First-principles data

When Ba₂Pt₄Bi₃Sb (P-4m2, no. 115) is calculated with r2SCAN+rVV10, the Pt–Bi nearest-neighbor distance is 2.74 Å, the Pt–Sb nearest-neighbor distance is 2.74 Å and the Ba–Pt nearest-neighbor distance is 3.57 Å.
We ran r2SCAN on Fr₂TcF₇ (C2/c, no. 15) and found that its Tc–F nearest-neighbor distance is 1.92 Å and its Fr–F nearest-neighbor distance is 2.97 Å.
When ScMgRu₄Ga₂ (P4/mmm, no. 123) is calculated with r2SCAN, the Mg–Ru nearest-neighbor distance is 2.63 Å, the Ru–Ga nearest-neighbor distance is 2.63 Å and the Sc–Ru nearest-neighbor distance is 2.69 Å.
When Gd2Cr2C3 (C2/m) is calculated with r2SCAN, the Cr–C nearest-neighbor distance is 1.88 Å and the Gd–C nearest-neighbor distance is 2.51 Å.
When Cs₂IrOCl₅ (Cmcm, no. 63) is calculated with r2SCAN+rVV10, the Ir–O nearest-neighbor distance is 1.78 Å, the Ir–Cl nearest-neighbor distance is 2.35 Å and the Cs–Cl nearest-neighbor distance is 3.43 Å.
When Rb2PbI2F2 (I4/mmm) is calculated with r2SCAN+rVV10, the Pb–F nearest-neighbor distance is 2.45 Å, the Pb–I nearest-neighbor distance is 3.20 Å and the Rb–F nearest-neighbor distance is 3.21 Å.
We ran r2SCAN+rVV10 on C₆H₅O₂N (P-1, no. 2) and found that its C–H nearest-neighbor distance is 1.08 Å, its H–O nearest-neighbor distance is 1.08 Å, its C–O nearest-neighbor distance is 1.22 Å, its C–N nearest-neighbor distance is 1.34 Å and its nearest-neighbour C–C distance is 1.38 Å.
When UZrSe₄ (C2/m, no. 12) is calculated with r2SCAN+rVV10, the Zr–Se nearest-neighbor distance is 2.68 Å and the U–Se nearest-neighbor distance is 2.82 Å.
We ran r2SCAN on Pd3Pt2In4 (C2/m) and found that its Pd–In nearest-neighbor distance is 2.69 Å and its Pt–In nearest-neighbor distance is 2.77 Å.
When Mn₂ZrGe₄O₁₂ (P4/nbm, no. 125) is calculated with r2SCAN+U, the Ge–O nearest-neighbor distance is 1.73 Å, the Mn–O nearest-neighbor distance is 2.12 Å and the Zr–O nearest-neighbor distance is 2.21 Å.
We ran r2SCAN+rVV10 on K₃PuSe₄ (P2/c, no. 13) and found that its Pu–Se nearest-neighbor distance is 2.71 Å and its K–Se nearest-neighbor distance is 3.15 Å.
When C₈H₁₃CuN₅O₇ (P-1, no. 2) is calculated with r2SCAN+rVV10, the O–H nearest-neighbor distance is 0.97 Å, the N–H nearest-neighbor distance is 1.03 Å, the C–H nearest-neighbor distance is 1.08 Å, the C–O nearest-neighbor distance is 1.25 Å, the C–N nearest-neighbor distance is 1.31 Å and the nearest-neighbour N–N distance is 1.36 Å.
We ran r2SCAN+rVV10 on K₂MnGeTe₄ (I-42m, no. 121) and found that its Ge–Te nearest-neighbor distance is 2.61 Å, its Mn–Te nearest-neighbor distance is 2.77 Å and its nearest-neighbour K–K distance is 3.53 Å.
We ran r2SCAN on Sc₃NiRh₂Ga₃ (P-62m, no. 189) and found that its Ni–Ga nearest-neighbor distance is 2.47 Å, its Rh–Ga nearest-neighbor distance is 2.67 Å and its Sc–Rh nearest-neighbor distance is 2.74 Å.
We ran r2SCAN on Pd2Be (I4/mmm) and found that its Pd–Be nearest-neighbor distance is 2.40 Å.
When CaNp(PO₄)₂ (C2, no. 5) is calculated with r2SCAN, the P–O nearest-neighbor distance is 1.50 Å, the Np–O nearest-neighbor distance is 2.30 Å and the Ca–O nearest-neighbor distance is 2.40 Å.